First-principles data

crystal & space group & system & theory & remark & result \\
\hline
InGaZnO₄ (indium gallium zinc oxide) & P2/m & iron replacing gallium (FeGa), cation-ordered structure, total magnetic moment 4 μB for q = +1 and 5 μB for q = 0 & DFT-HSE06 & such energies were too low in their lab check & photon energy of vertical emission on electron capture at charge +1, if radiative 1.21 eV; vertical optical ionization energy, hole to the valence band, initial charge state +1 1.81 eV \\
Cu substituting for one Co atom at a depth of 0.1 Å in Co/Si-terminated CoSi(100) & - & - & RPBE on rescaled rev-vdW-DF2 geometries & the same calculation in rev-vdW-DF2 missed its lab check on pure metals; the clean slab may be magnetic & substitution energy of Cu for Co relative to solid Cu and ferromagnetic bulk Co 0.33 eV \\
TiSi₂ (titanium silicide) & Fddd & bound C–vacancy pair, with the vacancy on the Ti site,, C with 4 Si neighbors, incl. vacancy formation, μ_C from diamond, μ_Ti from pure Ti & DFT-r2SCAN & not checked against measurements & solution energy E_sol excluding zero-point energy 5.53 eV \\
α-phase Al₂O₃(0001) surface after hydroxylation, with an areal density of bridging OH of 15.3 nm⁻² & - & reaction O-SiMe3* + Al2Me6 → O-Al2Me5* + SiMe4 (inhibitor's displacement; following O-H* + SiMe3(NMe2) → O-SiMe3* + HNMe2; the grafted Si is bonded to one O of the surface), surface supercell of 1.37 nm² & ωB97M-V//r2SCAN+rVV10 & not checked against measurements; a higher saddle may lie on the way; a lower path may exist; crowded by its periodic images; other bonds change too & activation energy from the adsorbed state 2.60 eV; saddle-point energy relative to the separated reactants 1.77 eV; reverse barrier from the adsorbed products 3.08 eV; effective energy barrier including the desorption step (largest climb from any state to any later state) 2.60 eV \\
Cu (111), bare & - & reaction AlMe2(OiPr) → AlMe(OiPr)* + Me* (AlMe2(OiPr) = isopropoxodimethylaluminium) at a full inhibitor layer of acetic acid (bound by AcOH → C2H3O2* + ½ H2; 6.7 per nm²), supercell area of 1.48 nm² & r2SCAN+rVV10 & not checked against measurements; the inhibitors move aside, over an unknown barrier & reaction energy from the separated reactants to the adsorbed products -1.51 eV \\
the gas-phase ligand exchange MoO2Br2 + AlH3 → MoH(O)2Br + AlH2Br & - & - & ωB97X-D3(BJ) & - & entropy of activation at 298 K and 1 bar (singlet pathway, from separated reactants) -154.8 J/(mol K); change in zero-point energy on going from the free reactants to the singlet transition state 11.9 kJ/mol \\
amorphous HfO2 with 6.7 OH per nm², after replacing 3.3 OH per nm² by Cl & - & reaction OH(surface) + 1/2 Cl2(g) → Cl(surface) + 1/2 O2(g) + 1/2 H2(g), 1.20 nm² cell & rev-vdW-DF2//r2SCAN+rVV10 & not checked against measurements; a rebuilt layer, which a real surface needn't reach; one patch of a glass that a learned potential made & avg. reaction energy, zero to current coverage 1.19 eV \\
pristine RuAl(110) & - & C atom (in C2H6Al; bonded to 3 H and Al) of reacted AlHMe2 (split into C2H6Al (on Ru) and H (on Ru)), adsorbed at an areal density of 1.00/nm² & PBEsol ΔSCF on r2SCAN+rVV10 geometries & not checked against measurements; other products may be lower & core-level C 1s binding-energy shift (relative to C bonded to 3 H and Al in gaseous AlHMe2, after adding the adsorbate-free surface's work function) -1.40 eV \\